Q: What does DFT-r2SCAN give for CaPt2GaGe [I4mm]?
A: The volume is 19 A^3/atom.

Task: estimate the SevenNet-0+D3(BJ) (machine-learned potential) result for SiSn [P-6m2] (at a pressure of 0.5 GPa).
Answer: volume 27 A^3/atom

Task: estimate the DFT-PBEsol result for CsVN2 [Fd-3m].
Answer: volume 18 A^3/atom

Q: What does r2SCAN+SOC give for Ge6S5Se [C2/m]?
A: The volume is 20 A^3/atom.

Task: estimate the PET-OMAD-S (machine-learned potential) result for MgCd2HgSe4 [I-42m].
Answer: volume 28 A^3/atom

Task: estimate the r2SCAN-L result for Mg3PtSi3Ge2 [P-62m].
Answer: volume 17 A^3/atom

Task: estimate the HISS result for WRhCu4 [F-43m].
Answer: volume 12 A^3/atom

Q: What does HSEsol give for Al2WMo [P4mm]?
A: The volume is 15 A^3/atom.